Simulation summary

Crystal	System	Theory	Remark	Mean bond distance around Sn [Å]	Minimum Sn bond distance d_min [Å]	Sn effective coordination number	Maximum displacement of tin atoms from their ideal sites [Å]	Mean bond distance around Ti [Å]	Minimum Ti bond distance d_min [Å]
anatase TiO₂:Sn (3 Sn_Ti per 8 f.u.)	single SQS, zero stress, space group P2	r2SCAN+rVV10	not checked against measurements	2.043	2.030	6	0.04	1.955	1.893